First-principles data

Tb2O(SeO3)2 (P42/ncm) was studied in hybrid DFT (HSE06) (remark: 4f levels left out), where its computed E$_{g}$ (direct) equals 4.62 eV.
CsRb$_{2}$Ag$_{2}$GaSeS$_{3}$ (P2$_{1}$/c) was studied in hybrid DFT (HSE06), where its computed E$_{g}$ (direct) equals 3.05 eV.